{"compound": "Mg3Ni2", "space_group": "P42/mnm", "system": "(101) surface, no spin", "method": "r2SCAN", "work function Φ [eV]": 3.77}
{"compound": "hexagonal Sc₂Mg₃Si₃(101̄2)", "space_group": "P6₃/mcm", "method": "r2SCAN", "work function Φ [eV]": 4.09}
{"compound": "tetragonal Ba₂Ac₅As₃S₄(0 0 1)", "space_group": "I4/mmm", "method": "r2SCAN", "work function Φ [eV]": 1.29}
{"compound": "cubic WCo₂Be(1 1 1)", "space_group": "Fm3̄m", "method": "r2SCAN", "work function Φ [eV]": 5.00}
{"compound": "orthorhombic Hf₆N(0 1 1)", "space_group": "Pmma", "method": "r2SCAN", "work function Φ [eV]": 3.87}
{"compound": "Ti4WC5", "space_group": "I4/m", "system": "(001) surface", "method": "r2SCAN", "work function Φ [eV]": 3.89}
{"compound": "rhombohedral Th₂NS(101̄4)", "space_group": "R3̄m", "method": "r2SCAN", "work function Φ [eV]": 2.02}
{"compound": "In5Te6", "space_group": "C2/m", "system": "(10-1) surface", "method": "r2SCAN+rVV10", "work function Φ [eV]": 4.70}
{"compound": "orthorhombic holmium digallide(0 1 1)", "space_group": "Imma", "method": "r2SCAN", "work function Φ [eV]": 4.33}
{"compound": "orthorhombic TiCr₂B₄(1 1 2)", "space_group": "Immm", "method": "r2SCAN", "work function Φ [eV]": 4.77}
{"compound": "TiVSb4", "space_group": "P2/m", "system": "(101) surface", "method": "r2SCAN", "work function Φ [eV]": 4.77}
{"compound": "Pt2In3", "space_group": "P-3m1", "system": "(11-20) surface", "method": "r2SCAN", "work function Φ [eV]": 4.58}
{"compound": "orthorhombic La₆Ni₂Bi(1 1 0)", "space_group": "Immm", "system": "NM calculation", "method": "r2SCAN", "work function Φ [eV]": 3.24}
{"compound": "A15 Mo₃Os(2 2 1)", "method": "r2SCAN", "work function Φ [eV]": 4.31}
{"compound": "HfWSi", "space_group": "Pnma", "system": "(112) surface", "method": "r2SCAN", "work function Φ [eV]": 4.31}
{"compound": "tetragonal MoRu₅Al₇(0 0 1)", "space_group": "P4/nmm", "method": "r2SCAN", "work function Φ [eV]": 3.31}